Computed values

* scandium monosilicide in Pnma, on the lattice of TiSi: r²SCAN mean distance to the nearest neighbour 2.456 Å, mean distance from the Sc site to its 7 nearest neighbours 2.623 Å
* Ga1 Rh6 Sn4 Zn1 in P6/mmm, on the lattice of Co6ZnGaSn4: GGA-PBEsol mean distance to the nearest neighbour 2.551 Å, mean distance from the Rh site to its 10 nearest neighbours 2.553 Å
* Sr2PtAl in R3m, +2% uniaxial strain along [11-20], other dimensions held: r²SCAN mean distance to the nearest neighbour 2.896 Å, shortest distance from Al to its first shell of neighbours 2.517 Å, longest distance from Al to its first shell of neighbours 2.534 Å
* As1 O5 Ta1 in P4/nmm, -3.6% uniaxial strain along [110], other dimensions held: r²SCAN mean distance to the nearest neighbour 1.709 Å, shortest distance from O to its first shell of neighbours 1.661 Å